Computed values

crystal & system & method & remark & initial-state O 1s binding-energy shift (relative to its element's mean in the defect-free film) [eV] & initial-state O 1s binding-energy shift (relative to the same atom without the defect) [eV] \\
\hline
am-InGaZnO$_4$ & O atom (bonded to 2 In and 1 Zn; to 2 In and 2 Zn without the defect; 2.70 Å from the defect) at interstitial H (charge +1; as a hydroxyl; nearest metals Zn at 2.5 Å, In at 2.6 Å, Ga at 3.0 Å, In at 3.0 Å and In at 3.2 Å) & r2SCAN meta-GGA & not checked against measurements; a learned potential made the glass; includes a lasting rearrangement of the glass; without the cell's charged background, about 0.2 eV higher per unit of positive charge; with the core hole its sign may differ & -0.63 & -0.83 \\